B2GP-PLYP-D3(BJ)//ωB97X-D3(BJ) predicts that the gas-phase dissociative electron attachment e⁻ + BMe2(SiMe3) → BMe2⁻ + SiMe3 (remark: not checked against measurements) has a thermochemical threshold Eth(0 K) of 3.60 eV.
ωB97M-V//ωB97X-D3(BJ) gives the gas-phase dissociative ionization e⁻ + Hf(NMe2) → Hf + NMe2⁺ (rearranged) + 2 e⁻ (remark: not checked against measurements; an atom's spin-orbit lowering may be too small) a thermochemical threshold Eth(0 K) of 9.63 eV.
CCSD(T)//ωB97X-D3(BJ) predicts that the gas-phase dissociative electron attachment e⁻ + Rh(SiH3)(CO)3 → Rh(CO)3 + SiH3⁻ (remark: not checked against measurements) has a thermochemical threshold Eth(0 K) of 1.55 eV.
ωB97M-V//ωB97X-D3(BJ) gives the gas-phase ion-pair formation e⁻ + CoCp(CO)(OH2) → Co(CO)(OH2)⁺ + Cp⁻ + e⁻ (remark: not checked against measurements; a ground state's spin is unsure) a thermochemical threshold Eth(0 K) of 7.16 eV.
B2GP-PLYP-D3(BJ)//ωB97X-D3(BJ) predicts that the gas-phase dissociative electron attachment e⁻ + SbMe2(OSiMe3) → SbMe2⁻ + OSiMe3 (remark: not checked against measurements) has a thermochemical threshold Eth(0 K) of 3.01 eV.
B2GP-PLYP-D3(BJ)//ωB97X-D3(BJ) predicts that the gas-phase dissociative ionization e⁻ + YCp2(SiH3) → YCp2 + SiH3⁺ + 2 e⁻ (remark: not checked against measurements) has a thermochemical threshold Eth(0 K) of 10.88 eV.
B2GP-PLYP-D3(BJ)//ωB97X-D3(BJ) gives the gas-phase ion-pair formation e⁻ + Y(NMe2)2(OH) → Y(NMe2)(OH)⁺ + NMe2⁻ + e⁻ (remark: not checked against measurements) a thermochemical threshold Eth(0 K) of 8.43 eV.
CCSD(T)//ωB97X-D3(BJ) gives the gas-phase dissociative electron attachment e⁻ + MoO2Cl2(AsH3) → MoOCl2(AsH3)⁻ + O (remark: not checked against measurements; some of this molecule's thresholds have a large triples correction) a thermochemical threshold Eth(0 K) of 3.89 eV.
PBE0-D3(BJ)//ωB97X-D3(BJ) predicts that the gas-phase dissociative electron attachment e⁻ + CoCp(vtms) → Co(vtms)⁻ + Cp (vtms: vinyltrimethylsilane) (remark: not checked against measurements; a ground state's spin is unsure) has a thermochemical threshold Eth(0 K) of 3.40 eV.
ωB97M-V//ωB97X-D3(BJ) predicts that the gas-phase dissociative electron attachment e⁻ + WHEt5 → WEt5⁻ (rearranged) + H (remark: not checked against measurements) has a thermochemical threshold Eth(0 K) of 1.10 eV.
PBE0-D3(BJ)//ωB97X-D3(BJ) predicts that the gas-phase dissociative ionization e⁻ + GaCl2(hfac) → GaCl2⁺ + hfac + 2 e⁻ (hfac: hexafluoroacetylacetonato) (remark: not checked against measurements) has a thermochemical threshold Eth(0 K) of 12.47 eV.
B2GP-PLYP-D3(BJ)//ωB97X-D3(BJ) predicts that the gas-phase dissociative ionization e⁻ + S(OEt)2 → S(OEt) + OEt⁺ (rearranged) + 2 e⁻ (remark: not checked against measurements) has a thermochemical threshold Eth(0 K) of 8.93 eV.
CCSD(T)//ωB97X-D3(BJ) gives the ionizing collision of an electron with a free IrF(CO)₃ molecule producing Ir(CO)₃ + F⁺ + 2e (remark: not checked against measurements) a thermochemical threshold Eth(0 K) of 22.05 eV.
CCSD(T)//ωB97X-D3(BJ) gives the gas-phase dissociative electron attachment e⁻ + Ni(O2CH)2 → Ni(O2CH) + O2CH⁻ (remark: not checked against measurements; a ground state's spin is unsure) a thermochemical threshold Eth(0 K) of 0.78 eV.
PBE0-D3(BJ)//ωB97X-D3(BJ) gives the gas-phase dissociative ionization e⁻ + Ge(NH2)(dmamp) → Ge(NH2)⁺ + dmamp + 2 e⁻ (dmamp: 1-dimethylamino-2-methyl-2-propoxo) (remark: not checked against measurements) a thermochemical threshold Eth(0 K) of 10.81 eV.
CCSD(T)//ωB97X-D3(BJ) predicts that the gas-phase ion-pair formation e⁻ + TaCl3(NMe2) → TaCl3⁻ + NMe2⁺ (rearranged) + e⁻ (remark: not checked against measurements; a ground state's spin is unsure) has a thermochemical threshold Eth(0 K) of 8.25 eV.
CCSD(T)//ωB97X-D3(BJ) predicts that the gas-phase DEA reaction VCl₃(NCO) + e⁻ → VCl₂(NCO) + Cl⁻ (remark: not checked against measurements; some of this molecule's thresholds have a large triples correction) has a thermochemical threshold Eth(0 K) of -0.24 eV.
PBE0-D3(BJ)//ωB97X-D3(BJ) predicts that the gas-phase ion-pair formation e⁻ + As(OH)(OiPr)2 → As(OiPr)2⁺ + OH⁻ + e⁻ (remark: not checked against measurements) has a thermochemical threshold Eth(0 K) of 8.79 eV.
r2SCAN-D4//ωB97X-D3(BJ) predicts that the gas-phase dissociative ionization e⁻ + S(OH)(OtBu) → S(OtBu) + OH⁺ + 2 e⁻ (remark: not checked against measurements) has a thermochemical threshold Eth(0 K) of 15.97 eV.
CCSD(T)//ωB97X-D3(BJ) gives the gas-phase dissociative electron attachment e⁻ + OsCp2 → OsCp⁻ + Cp (remark: not checked against measurements; a ground state's spin is unsure) a thermochemical threshold Eth(0 K) of 5.94 eV.
CCSD(T)//ωB97X-D3(BJ) predicts that the gas-phase dissociative ionization e⁻ + SiF3(OSiMe3) → SiF2(OSiMe3) + F⁺ + 2 e⁻ (remark: not checked against measurements) has a thermochemical threshold Eth(0 K) of 24.45 eV.
PBE0-D3(BJ)//ωB97X-D3(BJ) predicts that the gas-phase dissociative electron attachment e⁻ + LaCl3(NMe3) → LaCl3⁻ + NMe3 (remark: not checked against measurements) has a thermochemical threshold Eth(0 K) of 0.02 eV.
PBE0-D3(BJ)//ωB97X-D3(BJ) gives the gas-phase ion-pair formation e⁻ + Rh(NMe2)2 → Rh(NMe2)⁻ + NMe2⁺ (rearranged) + e⁻ (remark: not checked against measurements) a thermochemical threshold Eth(0 K) of 7.84 eV.
r2SCAN-D4//ωB97X-D3(BJ) gives the gas-phase dissociative electron attachment e⁻ + AsMe2(SiMe3) → AsMe2⁻ + SiMe3 (remark: not checked against measurements) a thermochemical threshold Eth(0 K) of 2.08 eV.